Calculated properties

* orthorhombic ScTi [Pmmn, No. 59]: r2SCAN Sc 3d PDOS at EF (states/eV/Sc atom) 1.00, Ti 3d PDOS at EF (states/eV/Ti atom) 0.55
* La2Pt3Al4Si [P-4m2]: r2SCAN La 5d PDOS at EF (states/eV/La atom) 0.86, La 4f PDOS at EF (states/eV/La atom) 0.084, Pt 5d PDOS at EF (states/eV/Pt atom) 0.22, Al 3p PDOS at EF (states/eV/Al atom) 0.49, Si 3p PDOS at EF (states/eV/Si atom) 0.21
* rhombohedral K4PaNp3S8 [R-3m, No. 166]: r²SCAN+rVV10 Pa 6d PDOS at EF (states/eV/Pa atom) 0.41, Pa 5f PDOS at EF (states/eV/Pa atom) 1.71, Np 6d PDOS at EF (states/eV/Np atom) 0.42, Np 5f PDOS at EF (states/eV/Np atom) 0.14, S 3p PDOS at EF (states/eV/S atom) 0.036
* tetragonal BaMg2AgZn [I4mm, No. 107]: r2SCAN Ba 5d PDOS at EF (states/eV/Ba atom) 1.22, Ag 4d PDOS at EF (states/eV/Ag atom) 0.030, Zn 3d PDOS at EF (states/eV/Zn atom) 0.005
* trigonal AgCrPuO6 [P-31c, No. 163]: r²SCAN+U Ag 4d PDOS at EF (states/eV/Ag atom) 0.51, Cr 3d PDOS at EF (states/eV/Cr atom) 0.53, Pu 6d PDOS at EF (states/eV/Pu atom) 0.015, Pu 5f PDOS at EF (states/eV/Pu atom) 0.40, O 2p PDOS at EF (states/eV/O atom) 0.17
* Zr3Pd2PtZn3 [P-62m]: r2SCAN Zr 4d PDOS at EF (states/eV/Zr atom) 1.01, Pd 4d PDOS at EF (states/eV/Pd atom) 0.14, Pt 5d PDOS at EF (states/eV/Pt atom) 0.17, Zn 3d PDOS at EF (states/eV/Zn atom) 0.010
* La2AgZn [Fm-3m]: r2SCAN La 5d PDOS at EF (states/eV/La atom) 1.62, La 4f PDOS at EF (states/eV/La atom) 0.12, Ag 4d PDOS at EF (states/eV/Ag atom) 0.15, Zn 3d PDOS at EF (states/eV/Zn atom) 0.019
* orthorhombic Ba2Ga5Ge [Cmcm, No. 63]: r2SCAN Ba 5d PDOS at EF (states/eV/Ba atom) 0.34, Ga 4s PDOS at EF (states/eV/Ga atom) 0.037, Ga 4p PDOS at EF (states/eV/Ga atom) 0.22, Ge 4s PDOS at EF (states/eV/Ge atom) 0.030, Ge 4p PDOS at EF (states/eV/Ge atom) 0.30
* orthorhombic SrCoN [Pnma, No. 62]: r2SCAN Sr 4d PDOS at EF (states/eV/Sr atom) 0.083, Co 3d PDOS at EF (states/eV/Co atom) 0.48, N 2p PDOS at EF (states/eV/N atom) 0.082
* orthorhombic BaAu2Si2 [Fddd, No. 70]: r2SCAN Ba 5d PDOS at EF (states/eV/Ba atom) 0.41, Au 5d PDOS at EF (states/eV/Au atom) 0.064, Si 3p PDOS at EF (states/eV/Si atom) 0.28
* tetragonal LaRh4Sn6 [I-42m, No. 121]: r2SCAN La 5d PDOS at EF (states/eV/La atom) 0.39, La 4f PDOS at EF (states/eV/La atom) 0.064, Rh 4d PDOS at EF (states/eV/Rh atom) 0.38, Sn 5s PDOS at EF (states/eV/Sn atom) 0.031, Sn 5p PDOS at EF (states/eV/Sn atom) 0.24
* orthorhombic CaCu2Al3 [Cmcm, No. 63]: r2SCAN Ca 3d PDOS at EF (states/eV/Ca atom) 0.21, Cu 3d PDOS at EF (states/eV/Cu atom) 0.048, Al 3p PDOS at EF (states/eV/Al atom) 0.18
* Sr2AmVO6 [Fm-3m]: r2SCAN Sr 4d PDOS at EF (states/eV/Sr atom) 0.017, Am 6d PDOS at EF (states/eV/Am atom) 0.081, Am 5f PDOS at EF (states/eV/Am atom) 0.94, V 3d PDOS at EF (states/eV/V atom) 0.73, O 2p PDOS at EF (states/eV/O atom) 0.061
* trigonal Cu3P2S8 [P-3m1, No. 164]: r²SCAN+rVV10 Cu 3d PDOS at EF (states/eV/Cu atom) 0.058, P 3p PDOS at EF (states/eV/P atom) 0.004, S 3p PDOS at EF (states/eV/S atom) 0.037
* MgPt4Cu3 [Pmma]: r2SCAN Pt 5d PDOS at EF (states/eV/Pt atom) 0.46, Cu 3d PDOS at EF (states/eV/Cu atom) 0.20
* tetragonal Ca2NiAsN [P4/mmm, No. 123]: r2SCAN Ca 3d PDOS at EF (states/eV/Ca atom) 0.11, Ni 3d PDOS at EF (states/eV/Ni atom) 0.78, As 4s PDOS at EF (states/eV/As atom) 0.011, As 4p PDOS at EF (states/eV/As atom) 0.50, N 2p PDOS at EF (states/eV/N atom) 0.42